SiC3 (R3m), neutral C on the Si site, -0.75% biaxial strain in the (0001) plane (cubic {111}), 28-atom supercell, Si-rich conditions | WC (remark: doubtful: it includes the strain energy of another functional's geometry) | ΔE_f: -0.5 eV
ordered Cd0.75Zn0.25S (P3m1), neutral Cd-site vacancy (site 2 of 3), 32-atom supercell, -2.4% in-plane biaxial strain, (0001)-oriented in the ordered crystal's frame, pure-element reservoirs | PET-OMat-S+D3(BJ) (machine-learned potential) | ΔE_f: 3.0 eV
LuScNi2Sb2 (R3m), neutral Sc on the Lu site, 24-atom simulation cell, with respect to the elemental phases | MACE-MPA-0 (machine-learned potential) | ΔE_f: 0.0 eV
Te6O11Br2 (Cmcm), neutral O vacancy (site 1 of 4), 38-atom cell, from the pure elements | r²SCAN+D3(BJ) (remark: doubtful: it includes the strain energy of another functional's geometry) | ΔE_f: 2.9 eV
SrAgAs (P63/mmc), neutral Ag-site vacancy, 24-atom simulation cell, with respect to the elemental phases | r²SCAN | ΔE_f: 0.4 eV
ScNbC2 (R-3m), neutral interstitial O atom, 28-atom simulation cell, with respect to the elemental phases | PBEsol | ΔE_f: 0.3 eV
SnC (P63mc), neutral C vacancy (site 1 of 2), 32-atom cell, C-rich | PBEsol | ΔE_f: 0.5 eV
CaZn2AsBi (P3m1), neutral Zn-site vacancy (4-fold site), 30-atom simulation cell, with respect to the elemental phases | PBE | ΔE_f: 0.3 eV
GaAlO3 (R32), neutral O-site vacancy (site 2 of 2), 40-atom simulation cell, with respect to the elemental phases | LDA (remark: doubtful: it includes the strain energy of another functional's geometry) | ΔE_f: 7.0 eV
CuPt-ordered GaP0.5As0.5 (R3m), neutral As on the P site, 28-atom simulation cell, with respect to the elemental phases | PET-OMat-S (machine-learned potential) | ΔE_f: 0.1 eV
TaNbO5 (Pmc21), neutral Nb on the Ta site, 28-atom simulation cell, with respect to the elemental phases | LDA | ΔE_f: 0.7 eV
La2Pd5Au5 (P-3m1), neutral La vacancy, 36-atom cell, from the pure elements | PET-MAD-S 1.6 (machine-learned potential) | ΔE_f: 4.5 eV
ordered InTe0.25Se0.25S0.5 (P3m1), neutral Se-site vacancy, 32-atom simulation cell, with respect to the elemental phases | PBE+D3(BJ) | ΔE_f: 2.3 eV
SiO2 (Pna21), neutral interstitial Cu atom, silicon-rich, 24 atoms/cell | PBEsol (remark: doubtful: it includes the strain energy of another functional's geometry) | ΔE_f: 4.0 eV
ordered Sn0.5Ge0.5Te (P4/mmm), neutral Sn-site vacancy, 32-atom simulation cell, with respect to the elemental phases | r²SCAN (remark: doubtful: it includes the strain energy of another functional's geometry) | ΔE_f: 0.1 eV
ordered Si0.125Ge0.875 (Amm2), neutral Si on the Ge site (site 2 of 5), silicon-rich, 32 atoms/cell | LDA (remark: doubtful: it includes the strain energy of another functional's geometry) | ΔE_f: 0.1 eV
ordered Mg0.5Zn0.5Al2O4 (F-43m), neutral interstitial Li atom, 28-atom simulation cell, with respect to the elemental phases | PBEsol | ΔE_f: 3.2 eV
Hg2ZnTe3 (C2), neutral interstitial Li atom, 24-atom simulation cell, with respect to the elemental phases | WC (remark: doubtful: it includes the strain energy of another functional's geometry) | ΔE_f: -0.6 eV
ordered Ge0.5Si0.5O2 (P21), neutral O-site vacancy (site 1 of 4), 24-atom simulation cell, with respect to the elemental phases | PBEsol | ΔE_f: 3.9 eV
Cd2HgS3 (P3m1), neutral Hg on the Cd site (site 2 of 2), 24-atom supercell under -1% (0001) biaxial strain ({111} of the parent cubic lattice), pure-element chemical potentials | PBEsol+D3 (remark: doubtful: it includes the strain energy of another functional's geometry) | ΔE_f: 0.8 eV
ordered In0.5Ga0.5S (R3m), neutral Ga-site vacancy, 28-atom simulation cell, with respect to the elemental phases | PBE+D3(BJ) | ΔE_f: 2.4 eV
InGaAl4N6 (Cm), neutral In on the Al site (site 2 of 4), 36-atom simulation cell, with respect to the elemental phases | PBEsol | ΔE_f: 3.4 eV
ordered Hf0.5Zr0.5Se2 (P-3m1), neutral Zr-site vacancy, 24-atom simulation cell, with respect to the elemental phases | PBE (remark: doubtful: it includes the strain energy of another functional's geometry) | ΔE_f: 7.0 eV
Ti2CN (R-3m), neutral N-site vacancy, 28-atom simulation cell, with respect to the elemental phases | PBE | ΔE_f: 2.3 eV
TiSnSe4 (P3m1), neutral Ti interstitial, 24-atom cell, from the pure elements | r²SCAN (remark: doubtful: it includes the strain energy of another functional's geometry) | ΔE_f: -1.8 eV
CoNiSi4 (R-3m), neutral Ni vacancy, 24-atom cell, from the pure elements | PBE | ΔE_f: 2.7 eV
weberite-type Na2NiAlF7, neutral Al-site vacancy, 44-atom simulation cell, with respect to the elemental phases | PBEsol (remark: doubtful) | ΔE_f: 12.0 eV
cubic perovskite BaMoO3 (Pm-3m), neutral Mo vacancy, 35-atom cell, from the pure elements | PBEsol | ΔE_f: 1.3 eV
montroydite (HgO) (Pnma), neutral Hg-site vacancy, mercury-rich, 32 atoms/cell | LDA (remark: doubtful: it includes the strain energy of another functional's geometry) | ΔE_f: 2.3 eV
InGa2N3 (P3m1), neutral In on the Ga site (site 4 of 4), 36-atom simulation cell, with respect to the elemental phases | PBEsol | ΔE_f: 1.1 eV
Al2NP (P3m1), neutral P vacancy, under -2% of biaxial strain in the (0001) plane (on the ordered crystal's own axes), 36-atom cell, from the pure elements | r²SCAN (remark: doubtful: it includes the strain energy of another functional's geometry) | ΔE_f: 1.0 eV
Hf2SnS6 (P-3m1), neutral S-site vacancy (site 1 of 3), 36-atom simulation cell, with respect to the elemental phases | PBE+D3(BJ) | ΔE_f: 4.3 eV